Simulation summary

| Formula | Space group | Functional | Remark | Result |
|---|---|---|---|---|
| ordered Ba0.5Ca0.5TiO3 | I4mm | PBE | - | crystallographic density Dx 4.603 g/cc; average nearest-neighbor distance 2.014 angstrom; unit-cell edge length a 5.495 angstrom; mean bond length between the Ca site and its 12 nearest neighbours 2.839 angstrom |
| ScGaO3 | P63/mmc | PBE | - | crystallographic density Dx 4.746 g/cc; average nearest-neighbor distance 1.992 angstrom; unit-cell edge length a 3.324 angstrom; lattice parameter c 11.89 angstrom; shortest distance between gallium and a neighbouring atom 1.919 angstrom |
| Fe2Pt3Mn3 | P4mm | PBEsol | doubtful | crystallographic density Dx 14.21 g/cc; average nearest-neighbor distance 2.531 angstrom; unit-cell edge length a 3.692 angstrom; lattice parameter c 7.385 angstrom; mean bond length between the Mn site and its 12 nearest neighbours 2.560 angstrom |
| ordered Sb0.5P0.5As2Ga2 | Cm | PBE | - | crystallographic density Dx 4.862 g/cc; average nearest-neighbor distance 2.490 angstrom; unit-cell edge length a 13.22 angstrom; b-axis length 4.066 angstrom; lattice parameter c 10.66 angstrom; β (conventional cell) 119.3 degrees |
| ZrSi3O8 | C2 | PBEsol | - | crystallographic density Dx 2.358 g/cc; average nearest-neighbor distance 1.657 angstrom; b-axis length 7.651 angstrom; lattice parameter c 7.515 angstrom; β (conventional cell) 90.12 degrees; mean bond length between the Zr site and its 4 nearest neighbours 1.940 angstrom |
| La2CoZrO6 | Fm-3m | PBE | not the ground state; doubtful: the run may have ended in a false, metastable or unconverged electronic or spin state | crystallographic density Dx 6.578 g/cc; average nearest-neighbor distance 2.174 angstrom; unit-cell edge length a 8.088 angstrom; mean bond length between the Zr site and its 6 nearest neighbours 2.048 angstrom |
| L12 AuAg3 | - | PBEsol | - | crystallographic density Dx 12.95 g/cc; average nearest-neighbor distance 2.868 angstrom; unit-cell edge length a 4.057 angstrom; mean bond length between the Ag site and its 12 nearest neighbours 2.868 angstrom |
| ordered Ca0.5Sr0.5TiO3 | P4/mmm | r2SCAN | - | crystallographic density Dx 4.520 g/cc; average nearest-neighbor distance 2.096 angstrom; unit-cell edge length a 3.886 angstrom; lattice parameter c 7.769 angstrom; mean bond length between the Ti site and its 6 nearest neighbours 1.943 angstrom |